Calculated properties

Within r2SCAN+rVV10, tetragonal Ag1 Fr5 O2 Se1 (space group P4/mmm, no. 123) is found to have an E above hull of 33 meV per atom, a ρ_calc of 6.32 g cm⁻³ and a formation energy with SOC of -1.073 eV atom⁻¹.

Within DFT-r2SCAN, Gd5Pt2In4 (space group Pbam) is found to have a volume per atom of 24.9 Å^3/atom.

Within r2SCAN+rVV10, monoclinic Ac1 Cs5 O4 (space group C2/m, no. 12) is found to have an electron effective mass along b of 0.42 m₀, an effective electron mass at 6° to the c direction of 0.43 m₀ and a mn* at 6° to the bc-plane normal of 0.51 m₀.

rhombohedral Ag3 As2 K1 Rb2 (space group R3̄m, no. 166) was studied in r2SCAN+rVV10 shifted to the HSE06 gap, where its n∞ equals 2.70, its high-frequency relative permittivity equals 7.31, its RI at 589 nm equals 3.38, its optical birefringence (λ → ∞) equals 0.063, its birefringence (λ = 589 nm) equals 0.432 and its threshold energy for direct absorption of 1 per micrometer equals 1.93 eV.

Within DFT-r2SCAN, Gd2Cu(SO4)2(TeO3)2 (space group P-1) is found to have a minimum sulfur–oxygen bond distance d_min of 1.46 angstrom, a minimum tellurium–oxygen bond distance d_min of 1.89 angstrom, a minimum copper–oxygen bond distance d_min of 1.94 angstrom and a minimum gadolinium–oxygen bond distance d_min of 2.31 angstrom.

Within DFT-r2SCAN, orthorhombic Ac1 K2 O5 Rh1 (space group Immm, no. 71) is found to have an avg. Bader charge (K) of 0.83 e, an avg. Bader charge (Rh) of 1.79 e, an avg. Bader charge (Ac) of 2.28 e and an avg. Bader charge (O) of -1.15 e.

orthorhombic Al8 Y3 Zn3 (space group Immm, no. 71) was studied in DFT-r2SCAN, where its plasma frequency ωp equals 3.67 eV, its root-mean-square Fermi velocity equals 5.53 ×10⁵ m/s, its resistivity–mean free path product (ρλ) equals 22.0 ×10⁻¹⁶ Ω m², its minimum plasma frequency equals 2.99 eV, its maximum plasma frequency equals 4.11 eV and its ρ × λ (best axis) equals 18.5 ×10⁻¹⁶ Ω m².

Within r2SCAN+rVV10, monoclinic Ag2 K1 P2 Rb3 (space group Pm, no. 6) is found to have a minimum silver–phosphorus bond distance d_min of 2.44 angstrom, a minimum potassium–phosphorus bond distance d_min of 3.39 angstrom, a minimum rubidium–phosphorus bond distance d_min of 3.42 angstrom, a minimum rubidium–potassium bond distance d_min of 3.44 angstrom and a Rb–Rb nearest-neighbor distance of 3.46 angstrom.

tetragonal Cu2 Ga1 Si1 Y1 (space group I4mm, no. 107) was studied in DFT-r2SCAN, where its Y 4d projected DOS at the Fermi level (states/eV per Y atom) equals 0.54, its Cu 3d projected DOS at the Fermi level (states/eV per Cu atom) equals 0.095, its Ga 4s projected DOS at the Fermi level (states/eV per Ga atom) equals 0.037, its Ga 4p projected DOS at the Fermi level (states/eV per Ga atom) equals 0.35 and its Si 3p projected DOS at the Fermi level (states/eV per Si atom) equals 0.20.

Within DFT-r2SCAN, hexagonal Co1 Ga1 S7 Tb3 (space group P6₃, no. 173) is found to have a ρ_calc of 5.59 g cm⁻³.

monoclinic Ac1 Cl8 Na2 Np1 (space group P2/m, no. 10) was studied in r2SCAN+rVV10, where its volume per atom equals 26.4 Å^3/atom.

Within DFT-r2SCAN, ScNiZn (space group P-62m) is found to have a volume per atom of 15.3 Å^3/atom.

Within DFT-r2SCAN, tetragonal Hf2 N1 Pt1 Ti1 (space group P4/mmm, no. 123) is found to have a mean atomic spin moment of titanium including its induced spin density of 0.29 μ_B.

Within r2SCAN+rVV10, monoclinic C₉H₁₃ClO₄ (space group P2₁, no. 4) is found to have a volume per atom of 9.1 Å^3/atom.

orthorhombic Bi1 Sb1 Se4 Tl2 (space group Imma, no. 74) was studied in r2SCAN+rVV10, where its n(Sb 5s) per atom summed over filled states equals 1.9, its normalized first moment of the occupied Sb 5s projected density of states about EF equals -8.67 eV, its n(Sb 5p) per atom summed over filled states equals 2.4, its n(Se 4p) per atom summed over filled states equals 4.5 and its normalized first moment of the occupied Se 4p projected density of states about EF equals -2.95 eV.

Within DFT-HSE06, tetragonal Ir1 O4 Rb3 (space group I4/mmm, no. 139) is found to have a calculated lowest direct bandgap of 1.78 eV.

Within DFT-r2SCAN, monoclinic Ga3 Ge1 Pt8 (space group Pm, no. 6) is found to have a plasma frequency ωp of 3.15 eV, a root-mean-square Fermi velocity of 4.24 ×10⁵ m/s, a resistivity–mean free path product (ρλ) of 22.6 ×10⁻¹⁶ Ω m², a minimum plasma frequency of 2.34 eV, a maximum plasma frequency of 3.89 eV and a ρ × λ (best axis) of 15.8 ×10⁻¹⁶ Ω m².

tetragonal Ge1 In3 Pt4 Y2 (space group P4̄m2, no. 115) was studied in DFT-r2SCAN, where its R(450 nm) equals 46 %, its R(550 nm) equals 51 %, its R(633 nm) equals 61 % and its R(650 nm) equals 62 %.

Within r2SCAN+rVV10, monoclinic C₁₀H₁₄ (space group P2₁/c, no. 14) is found to have a density of states effective mass for electrons of 2.5 m₀, an effective density of states in the conduction band at room temperature of 1e+20 per cm³, an energy of the next conduction band above the lowest one of 0.36 eV, a hole effective mass of 2.7 m₀, a valence-band density-of-states effective mass of 2.8 m₀ and a NV (300 K) of 1.2e+20 per cm³.

rhombohedral In1 Ru4 Sc3 (space group R3̄m, no. 166) was studied in DFT-r2SCAN, where its ε2^inter(0.5 eV) equals 146, its ε2^inter(0.75 eV) equals 76, its ε2^inter(1 eV) equals 39, its ε2^inter(1.25 eV) equals 20, its ε2^inter(1.5 eV) equals 12 and its ε2^inter(2 eV) equals 8.7.

Ba2CaAu2 (space group P4/mbm) was studied in DFT-r2SCAN, where its minimum calcium–gold bond distance d_min equals 3.30 angstrom and its minimum barium–gold bond distance d_min equals 3.32 angstrom.

RhCuZnGa (space group Pmmm) was studied in DFT-r2SCAN, where its g(EF) equals 0.51 per eV per atom.

tetragonal Fe3 Ta1 Ti2 (space group P4/mmm, no. 123) was studied in DFT-r2SCAN, where its volume per atom equals 13.5 Å^3/atom.

Within r2SCAN+rVV10, orthorhombic Fe1 Rb2 Te2 (space group Ibam, no. 72) is found to have an avg. Bader charge (Rb) of 0.77 e, an avg. Bader charge (Fe) of 0.68 e and an avg. Bader charge (Te) of -1.11 e.

orthorhombic La1 Ni1 Si3 (space group Cmmm, no. 65) was studied in DFT-r2SCAN, where its avg. Bader charge (La) equals 1.44 e, its avg. Bader charge (Ni) equals -0.72 e and its avg. Bader charge (Si) equals -0.24 e.

monoclinic Na5 O5 Pb1 (space group C2/m, no. 12) was studied in DFT-r2SCAN, where its total magnetic moment per atom equals 0.09 μB per atom.

C14H14Mn2NO8P (space group P-1) was studied in r2SCAN+rVV10, where its average atomic basin volume of nitrogen from Bader analysis equals 12.2 Å^3, its average atomic basin volume of hydrogen from Bader analysis equals 6.7 Å^3, its average atomic basin volume of manganese from Bader analysis equals 9.6 Å^3, its average atomic basin volume of carbon from Bader analysis equals 9.5 Å^3, its average atomic basin volume of phosphorus from Bader analysis equals 16.3 Å^3 and its average atomic basin volume of oxygen from Bader analysis equals 19.1 Å^3.

Within DFT-r2SCAN, trigonal Ga1 O6 Sb1 Sn1 (space group P3̄1c, no. 163) is found to have a compression modulus of 209 GPa.

Sr2MgZn3Al4 (space group P-4m2) was studied in DFT-r2SCAN, where its plasma frequency ωp equals 5.28 eV, its root-mean-square Fermi velocity equals 7.59 ×10⁵ m/s, its resistivity–mean free path product (ρλ) equals 14.0 ×10⁻¹⁶ Ω m², its minimum plasma frequency equals 4.77 eV, its maximum plasma frequency equals 5.52 eV and its ρ × λ (best axis) equals 12.5 ×10⁻¹⁶ Ω m².

Within r2SCAN+U, Ra2MnTaO6 (space group I4/mmm) is found to have a Ra-site Vzz of 2.24 ×10²¹ V/m², a quadrupole asymmetry parameter for radium of 0.00, a Mn-site Vzz of 0.98 ×10²¹ V/m², a quadrupole asymmetry parameter for manganese of 0.01, an abs(CQ) for Mn of 7.79 MHz and a highest Mn NQR frequency of 2.34 MHz.

Within DFT-r2SCAN, trigonal Au6 Ca2 Sn1 (space group P3̄m1, no. 164) is found to have an average atomic basin volume of calcium from Bader analysis of 13.8 Å^3, an average atomic basin volume of gold from Bader analysis of 24.6 Å^3 and an average atomic basin volume of tin from Bader analysis of 19.5 Å^3.

monoclinic H1 I3 O8 (space group P2₁/c, no. 14) was studied in r2SCAN+rVV10, where its effective electron mass at 19° to the ab-plane normal equals 0.34 m₀, its electron effective mass along b equals 1.0 m₀ and its electron effective mass at 19° from the a axis equals 1.3 m₀.